Relaxed structures from a DFT study of an O vacancy near the interface of orthorhombic HfO2(100) on amorphous SiO2

They can include metastable forms and reference structures, such as a clean host or a free molecule. Learned potentials proposed many of the starting structures, and made any amorphous part.

A periodic cell (Hf50O173Si37), relaxed in HSE06:
260
Lattice="11.2608 0 0 0.0512 11.2991 0 0 0 25.829" pbc="T T T"
O 11.165 10.219 0.045
O 2.876 6.003 0.125
O 6.714 1.083 0.201
O 4.951 7.645 0.189
O 7.254 8.843 0.238
O 9.273 1.928 0.31
O 0.359 6.766 0.292
O 2.453 10.912 0.363
O 4.849 4.129 0.458
Hf 2.403 1.841 0.934
Hf 9.087 4.122 0.974
Hf 1.1 4.968 0.969
Hf 3.554 9.279 1.04
Hf 11.262 8.563 1.178
Hf 4.623 5.886 1.265
Hf 6.82 10.665 1.266
Hf 10.429 0.616 1.44
Hf 5.882 2.794 1.397
Hf 8.202 7.374 1.385
O 4.221 1.593 1.778
O 8.771 10.719 1.751
O 10.882 3.707 1.862
O 6.562 6.181 1.871
O 1.87 8.422 1.873
O 7.692 3.317 2.45
O 2.034 3.391 2.44
O 5.307 10.049 2.376
O 0.957 1.095 2.45
O 9.893 7.904 2.54
O 3.229 5.565 2.644
O 8.87 5.598 2.574
O 4.171 7.872 2.61
O 11.01 10.19 2.67
O 6.458 1.01 2.764
O 0.741 6.134 2.928
O 7.489 8.67 2.947
O 3.017 10.677 3.011
O 9.789 1.622 3.122
O 5.318 3.987 3.063
Hf 4.574 0.495 3.581
Hf 0.284 2.841 3.614
Hf 7.057 5.091 3.649
Hf 2.442 7.306 3.594
Hf 9.262 9.66 3.699
Hf 5.651 8.559 3.933
Hf 7.939 1.807 4.042
Hf 3.45 4.064 4.016
Hf 10.293 6.284 4.011
Hf 1.268 10.843 3.976
O 3.534 1.975 4.472
O 10.34 4.239 4.519
O 5.827 6.507 4.466
O 1.279 8.76 4.49
O 8.107 11.052 4.53
O 0.546 1.295 5.032
O 9.569 8.083 5.037
O 5.086 10.323 4.992
O 7.303 3.565 5.063
O 2.781 5.816 5.106
O 1.704 3.547 5.208
O 8.47 5.811 5.192
O 3.951 8.064 5.204
O 10.707 10.348 5.256
O 6.245 1.291 5.396
O 6.962 8.789 5.64
O 4.683 4.254 5.74
O 0.215 6.526 5.711
O 2.494 11.064 5.699
O 9.184 2.038 5.751
Hf 2.331 1.811 6.263
Hf 9.105 4.079 6.282
Hf 4.598 6.334 6.251
Hf 0.116 8.611 6.256
Hf 6.878 10.817 6.266
Hf 10.368 0.645 6.615
Hf 1.405 5.133 6.643
Hf 8.14 7.408 6.573
Hf 3.667 9.651 6.568
Hf 5.868 2.873 6.691
O 6.449 6.216 7.086
O 1.959 8.53 7.111
O 4.132 1.749 7.198
O 10.944 3.987 7.163
O 8.675 10.835 7.179
O 0.879 1.162 7.615
O 9.92 7.94 7.618
O 5.413 10.225 7.616
O 7.652 3.436 7.69
O 3.195 5.665 7.69
O 8.805 5.688 7.813
O 4.322 7.954 7.777
O 11.034 10.2 7.821
O 2.052 3.402 7.893
O 6.47 1.21 8.086
O 0.832 6.254 8.332
O 7.552 8.564 8.261
O 3.089 10.784 8.347
O 9.787 1.767 8.412
O 5.287 3.98 8.452
Hf 4.679 0.628 8.949
Hf 0.243 2.904 8.919
Hf 6.981 5.232 8.869
Hf 2.56 7.445 8.851
Hf 9.25 9.705 8.865
Hf 10.258 6.4 9.172
Hf 5.715 8.695 9.22
Hf 1.254 10.829 9.193
Hf 7.982 1.894 9.348
Hf 3.453 4.081 9.325
O 1.245 8.755 9.631
O 5.736 6.608 9.658
O 10.334 4.359 9.816
O 8.302 11.207 9.922
O 3.643 2.024 10.051
O 0.618 1.28 10.161
O 9.658 8.132 10.199
O 5.246 10.46 10.228
O 7.373 3.715 10.319
O 2.788 5.86 10.27
O 8.443 5.963 10.375
O 3.919 8.226 10.395
O 10.715 10.361 10.392
O 1.617 3.583 10.492
O 7.114 8.915 10.818
O 6.36 1.423 10.86
O 0.132 6.54 11.02
O 2.287 10.895 11.044
O 9.2 2.244 11.136
O 4.686 4.403 11.107
Hf 4.465 6.544 11.416
Hf 0.231 8.649 11.431
Hf 9.112 4.28 11.479
Hf 2.168 1.679 11.558
Hf 6.883 10.787 11.623
Hf 10.105 0.495 11.723
Hf 8.32 7.55 11.776
Hf 5.995 3.141 11.872
Hf 1.364 5.205 11.866
O 6.394 6.511 12.117
O 1.938 8.419 12.299
Hf 3.368 9.754 12.469
O 10.838 3.998 12.583
O 8.507 11.243 12.595
O 0.367 1.596 12.693
O 9.944 8.216 12.846
O 2.491 3.316 12.897
O 3.126 5.948 12.891
O 3.243 0.645 13.021
O 8.805 5.869 12.962
O 11.034 10.344 12.97
O 7.413 3.932 13.124
O 4.696 8.022 13.064
O 5.439 10.787 13.11
O 5.288 2.168 13.393
O 7.346 8.477 13.389
Si 6.152 7.443 13.481
Si 0.046 2.877 13.691
O 0.859 5.894 13.707
Si 4.656 0.766 13.835
Si 10.38 9.286 14.017
Si 7.764 5.256 14.065
Si 2.313 6.111 14.341
O 2.821 9.806 14.365
Si 2.097 3.384 14.51
O 6.502 6.224 14.542
O 10.177 2.288 14.694
O 0.367 8.669 14.822
O 9.22 9.621 15.098
O 2.65 4.758 15.176
O 2.573 7.374 15.292
Si 1.914 8.865 15.277
O 8.575 4.987 15.428
O 4.662 0.732 15.47
O 2.634 2.214 15.471
O 0.136 0.215 15.945
Si 10.588 1.601 16.113
Si 3.934 1.893 16.358
O 9.362 7.363 16.36
O 4.835 3.249 16.49
Si 9.122 8.951 16.584
Si 9.272 5.79 16.658
O 9.18 1.29 16.822
O 1.734 9.511 16.767
O 0.215 2.628 17.015
O 10.68 5.067 16.98
Si 0.469 10.444 17.15
O 7.296 3.077 17.276
O 7.681 9.174 17.354
O 10.358 9.591 17.424
Si 5.848 3.652 17.679
O 3.53 1.46 17.875
Si 8.438 2.174 17.944
Si 10.897 3.801 17.979
O 8.498 5.574 18.038
O 5.954 5.229 18.055
O 0.756 0.03 18.468
O 9.554 3.14 18.625
Si 6.971 8.919 18.82
Si 7.205 5.827 18.928
O 7.756 1.133 18.952
O 5.372 2.874 19.006
O 5.357 9.049 19.113
O 0.59 4.266 19.189
O 7.222 7.393 19.227
Si 4.135 1.898 19.323
O 1.129 6.863 19.592
O 7.683 9.931 19.851
Si 0.23 10.939 19.926
O 9.936 11.255 19.931
Si 8.308 0.075 20.032
O 0.484 9.366 20.032
O 4.675 0.603 20.1
Si 1.061 5.38 20.249
O 7.332 5.05 20.329
O 2.998 8.628 20.333
O 3.169 2.649 20.399
Si 1.448 8.182 20.486
Si 4.597 8.759 20.54
O 2.545 5.093 20.792
O 0.843 0.459 21.132
O 4.972 4.358 21.216
O 5.157 7.438 21.297
Si 3.454 3.921 21.392
O 7.976 0.688 21.461
Si 6.498 4.588 21.626
O 0.134 5.447 21.587
O 4.936 9.915 21.627
Si 4.603 0.192 21.666
O 0.977 7.88 22.007
O 7.154 3.206 22.128
O 3.166 0.459 22.287
Si 7.163 1.631 22.444
Si 1.601 0.668 22.526
O 5.662 1.047 22.54
O 6.469 5.746 22.766
Si 0.415 6.551 22.756
Si 5.449 7.01 22.834
O 3.229 3.718 22.987
O 1.302 2.132 23.147
O 4.077 6.681 23.604
O 10.335 6.69 23.64
O 1.199 10.876 23.646
O 6.169 8.204 23.691
O 8.012 1.474 23.81
O 1.603 6.203 23.782
Si 2.434 2.851 24.102
Si 2.805 6.936 24.603
O 3.268 1.747 24.91
O 2.653 8.461 25.116
Si 10.153 6.413 25.24
Si 5.883 8.676 25.192
Si 1.14 11.063 25.23
Si 7.886 1.947 25.308
O 1.842 3.569 25.487
O 10.642 4.778 25.529
O 5.216 10.097 25.59
O 7.394 3.438 25.677
O 0.583 1.225 25.762
O 8.606 5.877 25.799
O 9.658 7.96 25.823

A periodic cell (Hf50O173Si37, charge -1, net moment 1 μB), relaxed in HSE06:
260
Lattice="11.2608 0 0 0.0512 11.2991 0 0 0 25.829" pbc="T T T"
O 9.67 7.974 0.002
O 11.194 10.219 0.041
O 2.881 6.013 0.137
O 6.727 1.09 0.179
O 4.948 7.656 0.204
O 7.258 8.849 0.241
O 9.291 1.931 0.305
O 0.369 6.776 0.298
O 4.866 4.149 0.437
O 2.477 10.932 0.375
Hf 2.42 1.852 0.935
Hf 9.099 4.134 0.976
Hf 1.109 4.977 0.978
Hf 3.571 9.308 1.091
Hf 11.282 8.572 1.19
Hf 4.634 5.892 1.277
Hf 6.838 10.684 1.269
Hf 10.451 0.619 1.439
Hf 5.894 2.811 1.383
Hf 8.215 7.391 1.397
O 8.789 10.722 1.742
O 4.239 1.609 1.773
O 10.894 3.715 1.857
O 6.575 6.193 1.865
O 1.884 8.437 1.891
O 0.981 1.103 2.443
O 7.703 3.331 2.433
O 2.045 3.405 2.426
O 5.337 10.063 2.396
O 9.911 7.916 2.548
O 3.237 5.579 2.65
O 8.881 5.612 2.573
O 4.184 7.889 2.635
O 6.484 1.023 2.728
O 11.027 10.202 2.672
O 0.752 6.143 2.927
O 5.326 4.01 3.039
O 7.507 8.67 2.961
O 3.05 10.684 3.012
O 9.809 1.631 3.107
Hf 4.622 0.519 3.603
Hf 0.302 2.847 3.616
Hf 2.458 7.316 3.618
Hf 7.068 5.112 3.65
Hf 9.281 9.668 3.716
Hf 7.959 1.819 4.022
Hf 3.458 4.075 4.018
Hf 10.307 6.294 4.022
Hf 5.67 8.575 3.966
Hf 1.298 10.846 3.985
O 3.537 1.985 4.458
O 10.349 4.242 4.503
O 5.842 6.522 4.466
O 1.295 8.767 4.501
O 8.112 11.067 4.519
O 0.563 1.298 5.023
O 7.317 3.572 5.036
O 9.579 8.091 5.046
O 5.093 10.338 5.018
O 2.789 5.825 5.109
O 1.718 3.554 5.203
O 8.484 5.818 5.193
O 3.965 8.077 5.23
O 10.728 10.347 5.249
O 6.21 1.31 5.303
O 9.187 2.032 5.731
O 4.694 4.269 5.714
O 0.229 6.531 5.711
O 6.971 8.807 5.659
O 2.51 11.066 5.706
Hf 2.352 1.815 6.277
Hf 9.123 4.081 6.278
Hf 4.598 6.35 6.27
Hf 0.127 8.617 6.277
Hf 6.879 10.869 6.276
Hf 10.382 0.64 6.614
Hf 5.879 2.883 6.648
Hf 8.141 7.42 6.589
Hf 3.685 9.668 6.62
Hf 1.418 5.136 6.66
O 10.964 3.98 7.136
O 6.449 6.221 7.08
O 1.97 8.54 7.133
O 4.164 1.742 7.185
O 8.699 10.791 7.15
O 0.904 1.153 7.603
O 7.656 3.441 7.645
O 9.929 7.936 7.626
O 5.448 10.223 7.649
O 3.204 5.674 7.691
O 8.804 5.687 7.81
O 4.33 7.959 7.81
O 11.051 10.198 7.822
O 6.546 1.169 7.916
O 2.068 3.406 7.893
O 0.831 6.255 8.336
O 7.555 8.53 8.294
O 9.814 1.757 8.356
O 5.29 3.966 8.412
O 3.12 10.793 8.376
Hf 0.256 2.892 8.913
Hf 6.982 5.234 8.868
Hf 2.568 7.429 8.876
Hf 9.246 9.696 8.88
Hf 4.786 0.663 8.965
Hf 10.247 6.388 9.184
Hf 1.279 10.815 9.199
Hf 7.99 1.899 9.28
Hf 5.726 8.694 9.277
Hf 3.493 4.044 9.361
O 5.754 6.605 9.688
O 1.248 8.739 9.652
O 10.325 4.34 9.753
O 8.298 11.208 9.882
O 3.594 2.001 9.995
O 0.628 1.266 10.148
O 7.371 3.702 10.234
O 9.632 8.12 10.225
O 2.792 5.825 10.277
O 5.19 10.453 10.256
O 8.434 5.956 10.392
O 3.911 8.196 10.434
O 10.717 10.342 10.378
O 6.291 1.431 10.549
O 1.615 3.565 10.509
O 7.108 8.971 10.861
O 9.226 2.208 11.05
O 0.112 6.507 11.017
O 4.752 4.373 11.103
O 2.255 10.883 11.091
Hf 0.193 8.618 11.438
Hf 9.099 4.251 11.466
Hf 4.461 6.49 11.453
Hf 2.194 1.676 11.553
Hf 6.808 10.931 11.628
Hf 10.102 0.476 11.691
Hf 8.246 7.532 11.811
Hf 6.179 3.17 11.938
Hf 1.349 5.186 11.865
O 6.35 6.572 12.188
O 1.897 8.359 12.305
Hf 3.354 9.699 12.431
O 8.496 11.245 12.545
O 10.839 3.965 12.569
O 0.377 1.551 12.7
O 3.433 0.761 12.946
O 2.506 3.306 12.911
O 3.097 5.905 12.897
O 9.914 8.081 12.894
O 10.96 10.254 12.942
O 8.523 5.633 13.004
O 5.985 1.505 13.06
O 4.596 7.99 13.085
O 5.342 10.456 13.126
O 7.333 8.523 13.393
Si 6.087 7.557 13.528
Si 4.84 0.608 13.743
Si 0.049 2.848 13.676
O 6.554 4.065 13.699
O 0.83 5.875 13.71
Si 10.328 9.21 14.016
Si 7.445 5.287 14.224
Si 2.284 6.102 14.338
O 2.734 9.86 14.312
Si 2.091 3.37 14.514
O 10.169 2.285 14.685
O 6.398 6.487 14.71
O 0.326 8.651 14.845
O 9.192 9.597 15.107
O 2.609 4.755 15.195
Si 1.884 8.876 15.239
O 2.557 7.39 15.257
O 4.785 0.825 15.361
O 2.661 2.205 15.468
O 8.379 5.065 15.536
O 0.148 0.219 15.935
Si 10.587 1.596 16.098
Si 3.999 1.909 16.296
O 9.366 7.374 16.427
O 4.849 3.292 16.474
Si 9.117 8.96 16.606
Si 9.218 5.8 16.694
O 1.736 9.513 16.744
O 9.181 1.268 16.806
O 10.62 5.023 16.919
O 0.21 2.617 17.015
Si 0.479 10.448 17.138
O 7.307 3.07 17.256
O 7.684 9.198 17.391
O 10.358 9.617 17.427
Si 5.873 3.676 17.657
O 3.637 1.42 17.816
Si 8.432 2.151 17.922
Si 10.865 3.795 17.955
O 6.006 5.246 18.053
O 8.565 5.6 18.147
O 0.777 0.021 18.466
O 9.543 3.109 18.621
Si 6.966 8.932 18.847
O 7.734 1.107 18.917
O 5.396 2.903 18.989
Si 7.226 5.84 18.97
O 5.349 9.064 19.125
O 0.542 4.292 19.167
Si 4.178 1.897 19.279
O 7.209 7.408 19.262
O 1.105 6.871 19.589
O 7.669 9.94 19.894
Si 0.223 10.943 19.916
O 9.93 11.268 19.902
Si 8.302 0.087 20.023
O 0.46 9.368 20.039
O 4.722 0.626 20.095
Si 1.035 5.385 20.236
O 3.179 2.649 20.331
O 2.98 8.63 20.318
O 7.322 5.065 20.372
Si 1.43 8.187 20.483
Si 4.577 8.768 20.543
O 2.525 5.078 20.75
O 0.823 0.454 21.137
O 4.953 4.365 21.205
O 5.138 7.454 21.309
O 7.994 0.747 21.436
Si 3.436 3.908 21.352
O 0.134 5.451 21.594
O 4.894 9.927 21.63
Si 4.606 0.212 21.658
Si 6.468 4.599 21.652
O 0.976 7.883 22.007
O 3.163 0.519 22.247
O 7.118 3.221 22.166
Si 1.596 0.678 22.522
Si 7.168 1.642 22.453
O 5.679 1.026 22.551
O 6.43 5.757 22.789
Si 0.417 6.557 22.763
Si 5.426 7.033 22.85
O 3.2 3.703 22.945
O 1.276 2.134 23.148
O 4.056 6.711 23.616
O 10.335 6.703 23.644
O 1.241 10.875 23.646
O 6.154 8.225 23.701
O 8.038 1.477 23.802
O 1.6 6.219 23.795
Si 2.42 2.856 24.092
Si 2.793 6.961 24.63
O 3.266 1.755 24.89
O 2.641 8.483 25.144
Si 10.162 6.427 25.248
Si 5.88 8.687 25.21
Si 1.17 11.065 25.234
Si 7.907 1.953 25.302
O 1.848 3.582 25.477
O 10.652 4.792 25.527
O 5.218 10.11 25.61
O 7.415 3.446 25.66
O 0.6 1.227 25.755
O 8.617 5.892 25.803

A periodic cell (Hf50O173Si37, charge -1, net moment 1 μB), relaxed in HSE06:
260
Lattice="11.2608 0 0 0.0512 11.2991 0 0 0 25.829" pbc="T T T"
O 11.175 10.199 0.039
O 2.881 5.992 0.114
O 6.723 1.063 0.199
O 4.952 7.63 0.184
O 7.257 8.833 0.227
O 9.283 1.914 0.304
O 0.368 6.758 0.286
O 4.856 4.12 0.435
O 2.459 10.905 0.367
Hf 2.4 1.827 0.944
Hf 9.093 4.109 0.973
Hf 1.108 4.967 0.992
Hf 3.557 9.276 1.064
Hf 11.265 8.549 1.184
Hf 4.623 5.869 1.267
Hf 6.825 10.648 1.278
Hf 10.433 0.601 1.441
Hf 5.879 2.783 1.387
Hf 8.201 7.362 1.38
O 8.777 10.708 1.743
O 4.221 1.582 1.775
O 10.888 3.692 1.858
O 6.566 6.168 1.855
O 1.871 8.41 1.872
O 0.962 1.073 2.446
O 7.689 3.299 2.433
O 2.031 3.367 2.444
O 5.302 10.031 2.377
O 9.89 7.888 2.535
O 3.203 5.543 2.621
O 8.871 5.582 2.561
O 4.17 7.847 2.605
O 11.011 10.174 2.668
O 6.454 0.991 2.757
O 0.735 6.123 2.914
O 7.486 8.67 2.923
O 5.308 3.991 3.033
O 3.02 10.659 3.005
O 9.792 1.61 3.109
Hf 4.578 0.481 3.592
Hf 0.283 2.82 3.62
Hf 7.059 5.075 3.641
Hf 2.445 7.291 3.602
Hf 9.267 9.641 3.704
Hf 5.652 8.543 3.935
Hf 7.94 1.787 4.037
Hf 3.447 4.047 4.013
Hf 10.294 6.265 4.013
Hf 1.271 10.822 3.985
O 5.826 6.492 4.443
O 3.539 1.962 4.469
O 10.345 4.221 4.505
O 1.278 8.742 4.484
O 8.109 11.035 4.521
O 0.547 1.274 5.028
O 7.298 3.541 5.031
O 9.569 8.06 5.025
O 5.082 10.304 4.994
O 2.78 5.795 5.089
O 1.706 3.526 5.208
O 8.472 5.784 5.173
O 3.946 8.047 5.192
O 10.709 10.324 5.255
O 6.243 1.264 5.383
O 6.971 8.776 5.609
O 9.192 2.016 5.725
O 4.685 4.234 5.714
O 0.223 6.507 5.697
O 2.5 11.049 5.693
Hf 4.595 6.315 6.247
Hf 2.332 1.797 6.282
Hf 9.1 4.053 6.277
Hf 0.111 8.589 6.269
Hf 6.881 10.795 6.27
Hf 10.368 0.627 6.624
Hf 8.144 7.386 6.564
Hf 3.668 9.637 6.577
Hf 5.857 2.848 6.685
Hf 1.404 5.111 6.651
O 6.447 6.2 7.05
O 1.959 8.52 7.106
O 4.131 1.72 7.205
O 10.94 3.976 7.153
O 8.675 10.817 7.176
O 0.889 1.129 7.61
O 7.641 3.41 7.634
O 9.919 7.908 7.601
O 5.419 10.204 7.62
O 3.19 5.654 7.673
O 8.798 5.664 7.8
O 4.326 7.932 7.752
O 11.027 10.178 7.828
O 2.042 3.391 7.904
O 6.469 1.183 8.081
O 7.545 8.549 8.199
O 0.827 6.24 8.324
O 9.789 1.757 8.367
O 5.265 3.976 8.402
O 3.105 10.764 8.354
Hf 6.979 5.209 8.849
Hf 2.568 7.419 8.847
Hf 0.209 2.906 8.942
Hf 9.231 9.668 8.872
Hf 4.705 0.602 8.984
Hf 10.257 6.323 9.188
Hf 5.718 8.672 9.209
Hf 1.262 10.818 9.19
Hf 3.474 4.052 9.345
Hf 7.993 1.866 9.354
O 5.75 6.596 9.642
O 1.282 8.754 9.632
O 10.318 4.342 9.817
O 8.352 11.19 9.933
O 3.652 2.018 10.045
O 0.621 1.266 10.152
O 7.332 3.681 10.199
O 9.689 8.085 10.172
O 2.79 5.826 10.265
O 5.252 10.418 10.256
O 8.393 5.943 10.384
O 3.921 8.177 10.351
O 10.735 10.327 10.396
O 1.614 3.563 10.508
O 7.211 8.924 10.681
O 6.391 1.367 10.873
O 9.266 2.221 11.05
O 0.181 6.558 11.004
O 2.31 10.918 11.046
O 4.753 4.416 11.088
Hf 4.47 6.518 11.406
Hf 0.254 8.636 11.419
Hf 2.168 1.692 11.556
Hf 8.962 4.236 11.575
Hf 10.114 0.497 11.691
Hf 8.344 7.554 11.719
Hf 6.911 10.712 11.679
Hf 6.099 3.13 11.89
Hf 1.335 5.187 11.864
O 6.391 6.638 12.129
O 1.941 8.46 12.328
Hf 3.355 9.812 12.512
O 8.466 0.001 12.601
O 10.793 4.011 12.604
O 0.369 1.615 12.684
O 9.933 8.273 12.817
O 2.491 3.339 12.903
O 3.119 5.971 12.883
O 3.244 0.698 13.046
O 8.788 5.996 13.024
O 4.651 8.116 13.037
O 11.046 10.387 12.995
O 5.41 10.798 13.128
O 7.275 8.757 13.182
O 7.278 4.144 13.259
O 5.366 2.167 13.429
Si 6.147 7.657 13.422
Si 0.035 2.891 13.681
O 0.847 5.913 13.7
Si 4.672 0.802 13.843
Si 10.371 9.32 14.004
Si 7.72 5.457 14.127
Si 2.303 6.136 14.324
O 2.784 9.86 14.405
Si 2.087 3.408 14.508
O 6.566 6.57 14.584
O 10.174 2.301 14.697
O 0.336 8.685 14.836
O 9.197 9.616 15.094
O 2.637 4.787 15.172
O 2.556 7.399 15.282
Si 1.885 8.883 15.283
O 4.655 0.756 15.485
O 2.63 2.254 15.491
O 8.49 5.109 15.502
O 0.154 0.237 15.948
Si 10.595 1.616 16.106
Si 3.935 1.924 16.361
O 9.398 7.409 16.448
O 4.839 3.28 16.504
Si 9.117 8.993 16.598
Si 9.272 5.836 16.713
O 9.19 1.296 16.821
O 1.706 9.504 16.79
O 0.218 2.64 17.019
O 10.669 5.07 16.976
Si 0.467 10.472 17.159
O 7.308 3.092 17.279
O 7.668 9.206 17.362
O 10.332 9.665 17.439
Si 5.863 3.673 17.683
O 3.539 1.489 17.884
Si 8.445 2.179 17.939
Si 10.895 3.809 17.978
O 5.988 5.249 18.062
O 8.548 5.603 18.122
O 0.76 0.053 18.481
O 9.559 3.139 18.633
Si 6.959 8.94 18.824
O 7.754 1.135 18.938
O 5.385 2.903 19.017
Si 7.22 5.847 18.96
O 5.345 9.065 19.114
O 0.589 4.276 19.187
O 7.212 7.416 19.241
Si 4.148 1.923 19.327
O 1.125 6.871 19.591
O 7.667 9.947 19.864
Si 0.225 10.951 19.931
O 9.93 11.261 19.94
Si 8.302 0.089 20.03
O 0.479 9.376 20.028
O 4.694 0.628 20.105
Si 1.057 5.388 20.248
O 2.989 8.633 20.338
O 3.176 2.665 20.404
O 7.327 5.07 20.361
Si 1.437 8.191 20.486
Si 4.588 8.769 20.541
O 2.541 5.103 20.796
O 0.83 0.464 21.145
O 4.965 4.375 21.235
O 5.155 7.45 21.296
O 7.969 0.72 21.449
Si 3.447 3.932 21.405
O 0.128 5.452 21.584
O 4.924 9.927 21.625
Si 4.603 0.206 21.667
Si 6.489 4.601 21.653
O 0.958 7.888 22.003
O 7.14 3.218 22.155
O 3.161 0.478 22.273
Si 1.598 0.674 22.534
Si 7.16 1.64 22.456
O 5.661 1.048 22.553
O 6.462 5.764 22.785
Si 0.41 6.554 22.756
Si 5.439 7.027 22.837
O 3.216 3.721 22.996
O 1.295 2.135 23.155
O 4.065 6.692 23.593
O 10.331 6.682 23.639
O 1.214 10.87 23.646
O 6.155 8.224 23.686
O 8.02 1.463 23.808
O 1.603 6.21 23.773
Si 2.429 2.848 24.115
Si 2.801 6.939 24.607
O 3.265 1.736 24.906
O 2.651 8.462 25.119
Si 10.158 6.4 25.243
Si 5.877 8.672 25.198
Si 1.148 11.048 25.234
Si 7.893 1.931 25.311
O 1.845 3.56 25.501
O 10.651 4.771 25.531
O 5.212 10.09 25.602
O 7.399 3.422 25.666
O 0.585 1.21 25.758
O 8.61 5.863 25.79
O 9.662 7.947 25.821
